When orthorhombic Sn$_3$Si$_6$C [Imm2] is calculated with DFT (r2SCAN), the lattice constant a is 3.906 Å, the lattice constant b is 3.928 Å, the lattice constant c is 28.35 Å, the density is 4.097 g/cm³ and the mean distance to the nearest neighbour is 2.344 Å. When tetragonal Mg$_2$PdAl intermetallic [P4/mmm] is calculated with DFT (r2SCAN), the volume is 16.8 Å³/atom. We ran mBEEF on tetragonal Zr$_2$CoAu$_3$ intermetallic [P4mm] and found that its density of states within about 0.2 eV of the Fermi level is 0.385 states/eV per atom, its spin polarisation near the Fermi level is -14.31 % and its largest spin moment on one atom is 1.367 μB. When monoclinic C$_6$H$_4$N$_2$O [P2$_1$/c] (external pressure of 1 GPa) is calculated with HSE06+D3 (remark: doubtful), the hole mass (harmonic mean over directions) is 3.686 m_e. We ran r2SCAN+D3(BJ) on α-Bi$_2$SeO$_5$ [Aem2] ((010)-plane biaxial strain: +4.5%) and found that its calculated smallest direct gap is 3.622 eV. We ran BLYP on BaPtHgGa2 [I-4m2] and found that its density of states within about 0.2 eV of the Fermi level is 0.449 states/eV per atom. When Cu3FeS4 [I-42m] is calculated with TM, the net moment is 0.38 μB/atom. When Ni2CoAgIn2 [Amm2, orthorhombic] (on the lattice of Ni2AuAgIn2) is calculated with DFT-PBEsol, the net moment is 0.35 μB/atom. When monoclinic Ag3RuF7 [Cm, no. 8] is calculated with TASK, the largest spin moment on one atom is 1.590 μB. When Ta4Mo3 [C2/m] (-1% biaxial strain in the (001) plane) is calculated with DFT (r2SCAN), the longest distance from Mo to its first shell of neighbours is 2.810 Å and the strain normal to the (001) plane is 0.999 %. We ran WC on LuNi4Ga2Al [R-3m] (+0.5% biaxial strain in the (10-10) plane) and found that its density of states within about 0.2 eV of the Fermi level is 0.477 states/eV per atom. When rhombohedral perovskite lanthanum gallate is calculated with mBJ (remark: doubtful), the hole mass (harmonic mean over directions) is 1.484 m_e. We ran MACE-MPA-0 (machine-learned potential) on monoclinic tantalum niobium arsenide (TaNb$_3$As$_4$) [Cm] and found that its lowest optical phonon at the zone centre (negative if imaginary) is 105.1 cm⁻¹. When trigonal SnZn$_2$SeTe$_2$ [P3m1] is calculated with PET-OMat-S (machine-learned potential), the energy of formation is -0.37 eV/atom. When trigonal SbGaN$_2$ [P-3m1] is calculated with DFT-PBEsol, the elastic constant C33 is 16.33 GPa, the elastic constant C44 is 0.74 GPa and the Poisson's ratio (Hill average) is 0.314. We ran DFT (r2SCAN) on monoclinic GdIn$_4$ intermetallic [P2$_1$/m] (remark: doubtful: it includes the strain energy of another functional's geometry) and found that its energy of formation is -0.36 eV/atom. We ran DFT (r2SCAN) on tetragonal Sc$_4$HfCd$_5$ intermetallic [P4/mmm] and found that its density of states within about 0.2 eV of the Fermi level is 0.874 states/eV per atom, its shear modulus (Hill average) is 35.83 GPa, its Young's modulus (Hill average) is 93.37 GPa, its elastic constant C11 is 98.81 GPa, its elastic constant C12 is 68.29 GPa and its elastic constant C13 is 70.22 GPa. We ran BEEF-vdW on Mg2Al2S3Te2 [P-3m1] and found that its calculated smallest direct gap is 2.853 eV. We ran DFT (r2SCAN) on Ga5Al3Sb8 [R3m] and found that its volume is 29.1 Å³/atom. We ran DFT-PBEsol on orthorhombic TaNbPt intermetallic [Fmmm] and found that its lowest optical phonon at the zone centre (negative if imaginary) is 83.46 cm⁻¹. When triclinic C$_{10}$H$_{14}$O$_4$Ni [P-1] is calculated with DFT (LDA) (remark: doubtful), the hole mass (harmonic mean over directions) is 2.694 m_e. When NiTe2 [P63/mmc] is calculated with HSE12s, the density of states within about 0.2 eV of the Fermi level is 0.414 states/eV per atom. When orthorhombic barium aluminum oxide (Ba$_2$Al$_2$O$_5$) [Immm] is calculated with hybrid DFT (HSE06), the volume is 22.5 Å³/atom. We ran DFT (LDA) on orthorhombic AgGaTeS [I2$_1$2$_1$2$_1$] (with the lattice vectors of AgInTeS) (remark: doubtful: the gap is so narrow that the bands may be crossed or inverted) and found that its calculated band gap is 0.07 eV.